Computed values

- Zr4PtZn (space group C2/m): PET-OMat-S (machine-learned potential) Voigt–Reuss–Hill shear modulus 40.76 GPa, Hill Young's modulus EH 109.0 GPa
- hcp Pd (space group P63/mmc), +2.25% shear strain between [1-100] and [0001]: PBEsol (remark: without LO-TO splitting) highest phonon wavenumber at q = 0 (without LO–TO splitting) 224 1/cm
- Ti2SrBaO6 (space group Fm-3m), +1% (111) biaxial strain: PBE a-axis lattice constant 8.018 Å, ρ 5.371 g cm⁻³, mean NN distance 2.168 Å, shortest Ba–neighbor distance in the first coordination shell 2.820 Å, largest Ba–ligand distance in the first coordination shell 2.849 Å, (111) out-of-plane strain -0.538 %
- Zr2GeSiS2 (space group P-4m2), +1.6% (001) biaxial strain: PBEsol (001) out-of-plane strain -0.841 %
- Si2GeSn (space group Pmm2), under +3% shear between [100] and [001]: PET-MAD-S 1.6 (machine-learned potential) (remark: without LO-TO splitting) highest phonon wavenumber at q = 0 (without LO–TO splitting) 456 1/cm
- MgKSb (space group P4/nmm), -1.5% (110) biaxial strain: PBE (remark: doubtful) directional harmonic mean hole mass ⟨1/mh*⟩⁻¹ 0.524 m_e
- Mg4CaBaAs4 (space group P2/m), -1.6% (001) biaxial strain: PET-OMAD-S (machine-learned potential) elastic strain energy 3.907 meV atom⁻¹, average in-plane stress (tensile positive) -1.625 GPa
- YGdN2 (space group P4/mmm): LDA net magnetic moment μ 1.75 μ_B/atom